Simulation summary

Task: estimate the r2SCAN+rVV10 result for amorphous Si₃₉.₂B₃.₄O₅.₂N₅₂.₂ (remark: a learned potential made the glass).
Answer: electronic dielectric constant 3.95 and static dielectric constant (electronic + ionic) 7.81

Q: What does r2SCAN+rVV10 give for amorphous Si₂₉.₄K₇.₈O₆₂.₈ (remark: a learned potential made the glass)?
A: The electronic dielectric constant is 2.20 and the static dielectric constant (electronic + ionic) is 5.22.

Q: What does r2SCAN+rVV10 give for amorphous 82SiO₂·6La₂O₃·8.7BaO·3.3K₂O (remark: a learned potential made the glass)?
A: The electronic dielectric constant is 2.52 and the static dielectric constant (electronic + ionic) is 7.72.

Q: What does r2SCAN+rVV10 give for amorphous Sn₁₆Mg₁₁.₅Zr₇.₆Zn₃.₁O₆₁.₈ (remark: a learned potential made the glass)?
A: The electronic dielectric constant is 3.95 and the static dielectric constant (electronic + ionic) is 14.8.

Q: What does r2SCAN+rVV10 give for amorphous Si₂₁.₅Y₁₆B₂.₄O₃₉.₁N₂₁ (remark: a learned potential made the glass)?
A: The electronic dielectric constant is 3.56 and the static dielectric constant (electronic + ionic) is 12.0.

Q: What does r2SCAN+rVV10 give for amorphous B60N40 at 2.316 g/cm³ (remark: a learned potential made the glass)?
A: The electronic dielectric constant is 6.10 and the static dielectric constant (electronic + ionic) is 8.96.

Q: What does r2SCAN+rVV10 give for amorphous germanium-tellurium-selenium (35 at.% Ge, 29 at.% Te and 36 at.% Se) (remark: a learned potential made the glass)?
A: The electronic dielectric constant is 10.5 and the static dielectric constant (electronic + ionic) is 20.0.

Task: estimate the r2SCAN+rVV10 result for amorphous Y₆.₆O₆₃.₆Al₁₁.₉Si₁₇.₉ (remark: a learned potential made the glass).
Answer: electronic dielectric constant 2.65 and static dielectric constant (electronic + ionic) 7.44

Task: estimate the r2SCAN+rVV10 result for amorphous La₁₄.₃Ta₁₀.₅Ge₉.₂O₆₆ (remark: a learned potential made the glass).
Answer: electronic dielectric constant 3.84 and static dielectric constant (electronic + ionic) 16.6

Task: estimate the r2SCAN+rVV10 result for amorphous Al₁₉.₈Si₁₆.₈O₆₃.₄ (remark: a learned potential made the glass).
Answer: electronic dielectric constant 2.49 and static dielectric constant (electronic + ionic) 6.15

Q: What does r2SCAN+rVV10 give for amorphous gallium-germanium-selenium (26 at.% Ga, 12 at.% Ge and 62 at.% Se) (remark: a learned potential made the glass)?
A: The electronic dielectric constant is 6.52 and the static dielectric constant (electronic + ionic) is 10.6.

Task: estimate the r2SCAN+rVV10 result for amorphous Si₂₂.₂Ca₉.₃Ba₇.₄O₆₁.₁ (remark: a learned potential made the glass).
Answer: electronic dielectric constant 2.69 and static dielectric constant (electronic + ionic) 8.93

Q: What does r2SCAN+rVV10 give for amorphous gallium-germanium-tellurium (19 at.% Ga, 14 at.% Ge and 67 at.% Te) (remark: a learned potential made the glass)?
A: The electronic dielectric constant is 13.6 and the static dielectric constant (electronic + ionic) is 27.9.

Q: What does r2SCAN+rVV10 give for amorphous In₂₃.₉Hf₇.₁Si₆.₃O₆₂.₇ (remark: a learned potential made the glass)?
A: The electronic dielectric constant is 3.91 and the static dielectric constant (electronic + ionic) is 16.4.

Task: estimate the r2SCAN+rVV10 result for amorphous Si₁₅.₃Y₁₄.₂Al₉.₈O₄₈.₅N₁₂.₁ (remark: a learned potential made the glass).
Answer: electronic dielectric constant 3.35 and static dielectric constant (electronic + ionic) 11.4

Task: estimate the r2SCAN+rVV10 result for amorphous Ta₂₃.₅Y₇O₆₉.₄ (remark: a learned potential made the glass).
Answer: electronic dielectric constant 4.30 and static dielectric constant (electronic + ionic) 19.4